[LDA] Sc3Ni2Ga(110) in P4/mmm, #123, 4.5 Å thick: work function = 3.46 eV
[GGA-PBEsol] Ti5NiGa4 in P4/mmm, (101) surface, 11.0 Å film: work function = 3.96 eV
[r²SCAN] Mg2Au2Ag in P4/mbm, (100) surface, 11.2 Å film: work function = 3.91 eV
[HSE] La4SbSe2S(110) in Imma, #74, 15.2 Å thick: work function = 2.64 eV
[r²SCAN] Ta3W2Mo, slab model of the (100) surface, around 8 Å in thickness, indices relative to the ordered structure's axes, outermost W exchanged for Ru: work function = 4.03 eV
[GGA-PBEsol] Hf4CuZn3(110) in P4/mmm, #123, 6.8 Å thick: work function = 4.26 eV
[LDA] MoRh3Zn2 in P4/mmm, (101) surface, 10.9 Å film: work function = 4.61 eV
[GGA-PBEsol] In5Al(100) in Cmmm, #65, 10.1 Å thick (remark: doubtful): work function = 3.88 eV
[HSE] La2Pt3NiIn2 in P3m1, (11-20) surface, 4.6 Å film: work function = 3.24 eV
[HSEsol] Sc6BiO12(11-20) in R-3, #148, 9.4 Å thick: work function = 6.40 eV
[r²SCAN] ordered Sn0.5Ge3.5C(100) in I-4m2, #119, 5.6 Å thick (remark: doubtful: the cells may differ in a second way, such as a distortion that only some of them made, so their differences needn't come from the stated change): work function = 4.93 eV
[GGA-PBEsol] MgNbCo2, slab model of the (110) surface, ≈11 Å thick, Mg → Ag substitution at the outermost Mg sites: work function = 4.69 eV